| Formula | Symmetry | Method | VB effective density of states at 300 K [cm^-3] | Energy separation to the next valence band of the same spin [eV] | Energy separation between the spin-up and spin-down valence-band maxima [eV] |
|---|---|---|---|---|---|
| PuInCl5 | C2/c, #15 | r²SCAN+rVV10 | 1.9e+20 | 0.09 | 0.07 |
| MgCuCeS3 | P21/m, #11 | r2SCAN | 5.9e+20 | 0.00 | 0.50 |